Formula	Case	Method	IAO partial charge of Cd [e]	Average IAO charge per F ligand [e]	Mean IAO fragment charge per aquo ligand [e]	max q_IAO(H) [e]
aqueous [CdF3(H2O)2]⁻	distorted trigonal bipyramidal, singlet	ωB97M-V/SMD//B3LYP-D4 with no outer waters	1.61	-0.88	0.01	0.429